## amorphous InGaZnO$_{4}$, O atom (bonded to 1 In, 2 Ga and 1 Zn; 2.57 Å from the defect) at interstitial H (charge -1; as H on metal; nearest metals Zn at 1.6 Å, Zn at 1.7 Å, Ga at 2.5 Å, Ga at 2.8 Å and In at 3.5 Å)
r²SCAN results
remark: such values missed their lab check; a learned potential made the glass; usually not the lowest form at this charge; includes a lasting rearrangement of the glass
¹⁷O C_Q: 2.64 MHz
asymmetry η$_{Q}$ of the quadrupole coupling tensor: 0.43

## alpha-quartz silica, F–C complex (F$_\text{O}$–C$_\text{Si}$), charge 0, spin 1/2, about C1 symmetry, nucleus: Si with 4 O at 1.61 to 1.64 Å, 2.67 Å from the atom with the most spin
PBEsol on HSE06 geometries results
remark: the isotropic part lacks core polarization
²⁹Si isotropic hf coupling (A$_{xx}$ + A$_{yy}$ + A$_{zz}$)/3: -18.2 MHz
axial component b of the ²⁹Si hyperfine tensor (A∥ = a + 2b): -2.19 MHz